Calculated properties

Calculations on a regular Si-Si bond with added Cl near the SiO2/Si(001) interface (model 3) (1.6 Å into the Si from interface 1) with DFT-HSE06 (remark: one site in one model; the passivant doesn't stay bonded at the defect; the defect moves or rebonds away from this site; its depth differs with its charge; this method missed its lab check) yield a transition level above valence band of Si (+1/0) of 0.26 eV and a transition level above valence band of Si (0/-1) of 0.74 eV.